{"formula": "monocalcium aluminate (CaAl2O4)", "sg": "No. 11", "case": "(010) facet, 5.7 Å thick layer", "xc": "DFT-HSE06", "average distance from each atom to its closest neighbor [Å]": 1.924, "film thickness measured between the outermost atomic centers [Å]": 3.930, "closest atom–atom distance [Å]": 1.804}
{"formula": "CsCl-type ScAu(110) surface", "case": "9.5 Å thick layer", "xc": "DFT-r2SCAN", "density of electronic states g(E) within roughly 0.2 eV on either side of the Fermi level [states/eV per atom]": 0.846}
{"formula": "Zn2Mg2S3Se", "sg": "Pmm2", "xc": "DFT-HSE06", "E_form [eV per atom]": -1.20}
{"formula": "CdSn3Te4", "sg": "No. 221", "xc": "MACE-MPA-0 (machine-learned potential)", "average volume per atom [Å3/atom]": 31.9}
{"formula": "MnNi6Zn", "sg": "P-6m2", "xc": "DFT-r2SCAN", "density of electronic states g(E) within roughly 0.4 eV on either side of the Fermi level [states/eV per atom]": 0.725, "spin polarization around the Fermi energy [%]": -48.42, "maximum site-projected spin moment [Bohr magnetons]": 3.637}
{"formula": "LaPdAgSn2", "sg": "No. 129", "xc": "BLYP", "density of electronic states g(E) within roughly 0.2 eV on either side of the Fermi level [states/eV per atom]": 0.471}
{"formula": "thorium monoselenide (ThSe)", "sg": "No. 221", "case": "(110) facet, 5.1 Å thick layer", "xc": "HSEsol", "remark": "doubtful: it includes the strain energy of another functional's geometry", "specific surface energy [J/m²]": 1.09}
{"formula": "RbSb(001) surface", "sg": "No. 19", "case": "12.7 Å thick layer", "xc": "DFT-r2SCAN", "average distance from each atom to its closest neighbor [Å]": 3.262, "film thickness measured between the outermost atomic centers [Å]": 11.57, "closest atom–atom distance [Å]": 2.869}
{"formula": "Sr2Ga2Ge", "sg": "No. 12", "xc": "DFT-PBEsol", "density of electronic states g(E) within roughly 0.2 eV on either side of the Fermi level [states/eV per atom]": 0.383, "VRH shear modulus G [GPa]": 30.12, "E_Hill [GPa]": 72.78, "Hill-averaged Poisson ratio": 0.208, "polycrystalline longitudinal sound velocity [km s⁻¹]": 4.089, "transverse elastic wave velocity in the polycrystal [km s⁻¹]": 2.482}
{"formula": "Hf5TiN5(100) surface", "sg": "No. 12", "case": "4.7 Å thick layer", "xc": "DFT-HSE06", "remark": "doubtful: it includes the strain energy of another functional's geometry", "specific surface energy [J/m²]": 3.11}
{"formula": "Hf3Zr3VBi2", "sg": "No. 157", "case": "neutral Zr vacancy, 27-atom supercell, elemental reference states", "xc": "DFT-r2SCAN", "defect formation energy [eV]": 2.19}
{"formula": "rutile-type silica", "case": "Pt on the Si site, 1-in-16 replacement", "xc": "DFT-HSE06", "substitution energy E_sub [eV]": 7.72}